Computed values

Nb$_{2}$Te in P4/nmm by r²SCAN => logarithmic mean energy of the phonons that couple in r2SCAN 12.5 meV, London penetration depth without defects in r2SCAN 121 nm, coherence length without defects in r2SCAN 14 nm, spread of the superconducting gap over the Fermi surface in r2SCAN 53 %, product of λ and the phonons' mean square energy in r2SCAN 272 meV²
Sr3Au4Ge4 in Immm by r²SCAN => logarithmic mean energy of the phonons that couple in r2SCAN 8.1 meV, London penetration depth without defects in r2SCAN 64 nm, coherence length without defects in r2SCAN 256 nm, spread of the superconducting gap over the Fermi surface in r2SCAN 53 %, product of λ and the phonons' mean square energy in r2SCAN 85 meV²